First-principles data

Formula  Space group  Method  Calculated lowest direct bandgap [eV]  Calculated fundamental gap including spin–orbit effects [eV]  Calculated lowest direct energy gap with spin–orbit effects [eV]
Fr3KSe2  P-4m2, #115  HSE  2.21  2.04  2.17